DFT results

| compound | system | theory | remark | result |
|---|---|---|---|---|
| methylated amorphous SiO2 (a model of SiOCH), with 2.8 Si-CH3 and 1.4 OH per nm² | tricarbonyl(trimethylenemethane)ruthenium adsorbed on a full inhibitor layer of butyltrihydroxysilane (bound by Si(nBu)(OH)3 → SiC4H11O3* + H*; 2.8 per nm²), 1.45 nm² cell | transition-state theory on optB88-vdW//r2SCAN+rVV10 | not checked against measurements; one patch of a glass that a learned potential made; the slab may have a lower form; with estimated vibrations | Arrhenius activation energy for molecular desorption (250 °C) 0.71 eV; common logarithm of k_des in s⁻¹ for the molecularly adsorbed species leaving intact at 150 °C 9.1; common logarithm of k_des in s⁻¹ for the molecularly adsorbed species leaving intact at 250 °C 10.8; common logarithm of k_des in s⁻¹ for the molecularly adsorbed species leaving intact at 350 °C 11.8 |
| clean W(110) surface | HfCl4 adsorbed on a full inhibitor layer of 3-hexyne (bound by hexyne → C6H9* + ½ H2; 3.4 per nm²), 1.48 nm² surface unit cell | transition-state theory on optB88-vdW//r2SCAN+rVV10 | not checked against measurements; with estimated vibrations | Arrhenius activation energy for molecular desorption (250 °C) 0.47 eV; common logarithm of k_des in s⁻¹ for the molecularly adsorbed species leaving intact at 150 °C 10.9; common logarithm of k_des in s⁻¹ for the molecularly adsorbed species leaving intact at 250 °C 12.0; common logarithm of k_des in s⁻¹ for the molecularly adsorbed species leaving intact at 350 °C 12.7 |
| a-Si3N4 surface bearing 4.3 NH2 groups and 4.3 NH groups per nm² | MoCl5 adsorbed on a full inhibitor layer of acetic acid (bound by AcOH + NH2* → C2H3O2* + NH3; 4.3 per nm²), less one molecule per cell,, 1.16 nm² surface unit cell | transition-state theory on optB88-vdW//r2SCAN+rVV10 | not checked against measurements; one patch of a glass that a learned potential made; the slab has a lower form; with estimated vibrations | Arrhenius activation energy for molecular desorption (400 °C) 1.36 eV; common logarithm of k_des in s⁻¹ for the molecularly adsorbed species leaving intact at 250 °C 6.0; common logarithm of k_des in s⁻¹ for the molecularly adsorbed species leaving intact at 400 °C 8.9; common logarithm of k_des in s⁻¹ for the molecularly adsorbed species leaving intact at 550 °C 10.8 |
| amorphous Al2O3 with 7.2 OH per nm² | MoCl5 adsorbed on a full inhibitor layer of acetic acid (bound by AcOH + OH* → C2H3O2* + H2O; 5.4 per nm²), 1.11 nm² cell | transition-state theory on r2SCAN+rVV10 | not checked against measurements; one patch of a glass that a learned potential made; the reference layer relaxed to a lower form; the slab has a lower form; with estimated vibrations | Arrhenius activation energy for molecular desorption (400 °C) 1.19 eV; base-10 logarithm of the Arrhenius A factor for non-dissociative desorption in s⁻¹ at 400 °C 19.4; common logarithm of k_des in s⁻¹ for the molecularly adsorbed species leaving intact at 250 °C 8.0; common logarithm of k_des in s⁻¹ for the molecularly adsorbed species leaving intact at 400 °C 10.5; common logarithm of k_des in s⁻¹ for the molecularly adsorbed species leaving intact at 550 °C 12.2 |